compound, symmetry, functional, optical absorption per unit volume of a small spherical particle in water between 400 and 700 nm [μm²/μm³], optical absorption per unit volume of a small spherical particle in water between 700 and 1350 nm [μm²/μm³]
GeAs3, R-3m, r2SCAN+rVV10, 7.4, 7.5